When wurtzite-derived CdGeN<sub>2</sub> is calculated with r2SCAN+rVV10, the density ρ is 6.80 g/cm^3, the E<sub>compound</sub> − E<sub>competing</sub> phases is -25 meV/atom and the cohesive energy of the solid is 3.91 eV atom⁻¹.
We ran r²SCAN on ScMoGa<sub>6</sub> [Cmmm, no. 65] and found that its volume is 16 A^3/atom.
When KAs<sub>3</sub>O<sub>6</sub> [I-4, no. 82] is calculated with HSE06, the net magnetic moment μ is 0.0 μB per atom.
When Ca8Sn2Te9 [R-3m] is calculated with r²SCAN, the volume is 32 A^3/atom.
When the (11-21) surface of TiVMoN3 [P-62c] is calculated with r²SCAN, the surface energy per unit area is 3.0 J m-2.
We ran r²SCAN on CeSi [I4<sub>1</sub>/amd, no. 141] and found that its ferromagnetic stabilization energy relative to the lowest competing magnetic order is -17 meV per magnetic atom.
When the (011) surface of La2Pd3Hg5 [Ibam] is calculated with r²SCAN, the WF is 3.6 eV.
When LaReBeB<sub>3</sub> [Pbam, no. 55] is calculated with r²SCAN, the bulk elastic modulus is 179 GPa.
We ran r²SCAN on Ba4Sr5B6N12 [P-43m] and found that its net magnetic moment μ is 0.0 μB per atom.
When BiAsO<sub>3</sub> [P-1, no. 2] is calculated with r²SCAN, the density ρ is 6.82 g/cm^3, the E<sub>compound</sub> − E<sub>competing</sub> phases is 58 meV/atom and the cohesive energy of the solid is 4.02 eV atom⁻¹.
When the (112) surface of Cu3AsSe4 [I-42m] is calculated with r²SCAN, the surface energy per unit area is 0.3 J m-2.
We ran r²SCAN on Co<sub>2</sub>AlSi<sub>3</sub> [Pn-3m, no. 224] and found that its volume is 13 A^3/atom.
When AgBeGaTe<sub>3</sub> [Cm, no. 8] is calculated with r2SCAN+rVV10, the formation energy per atom is -0.3 eV atom⁻¹.
We ran r²SCAN on full-Heusler Co<sub>2</sub>ZrSn and found that its formation energy per atom is -0.4 eV atom⁻¹.
We ran HSE06 without dispersion (on r2SCAN+rVV10's structures) on BaBi<sub>2</sub>Ru<sub>8</sub>O<sub>24</sub> [Cm, no. 8] (scheme: MBD-FI, parts: layers) and found that its exfoliation energy per unit area from dispersion-uncorrected HSE06 is -5.0 meV/Å^2.
We ran r²SCAN on Ta<sub>4</sub>Co<sub>3</sub>Au<sub>2</sub> [I4/mmm, no. 139] and found that its formation energy per atom is -0.1 eV atom⁻¹.